Computed values

- Rb2AgBi in Cmcm: hybrid DFT (HSE06) theoretical lowest direct bandgap 1.40 eV
- alpha-AsRh2, compare: elements: RPBE RPBE band gap 0.00 eV